First-principles data

According to r2SCAN, Tm3Cu4Sn4 [Immm] (remark: 4f levels left out) has a calculated band gap of 0.00 eV. According to r2SCAN, tetragonal BiOSe [I4/mmm, No. 139] has an average QTAIM atomic volume of Bi of 19.9 Å^3, an average QTAIM atomic volume of O of 12.5 Å^3 and an average QTAIM atomic volume of Se of 29.6 Å^3. According to r2SCAN, orthorhombic YFeRu [Imma, No. 74] has an average QTAIM atomic volume of Y of 14.8 Å^3, an average QTAIM atomic volume of Fe of 15.5 Å^3 and an average QTAIM atomic volume of Ru of 21.6 Å^3. At the r2SCAN+rVV10 level, In3Sb [Pmmm] shows a density of electronic states at εF of 0.38 per eV per atom.